Computed values

| Compound | System | Theory | Remark | Free-surface segregation energy from a substitutional site in bulk RuAl (negative if bound) (solute on the TiN fracture surface) [eV] |
|---|---|---|---|---|
| Mn-for-Ru substitution at the CSL interface of RuAl(110) and TiN(111) (N-terminated) | 1 solute per 1.64 nm², 13:21 surface unit cell match, twist angle 11.3°, TiN strain 1.7% and -1.2% | r²SCAN | not checked against measurements; an idealized interface, with no sites tried inside the TiN; the host has moments that may be an artifact | -1.05 |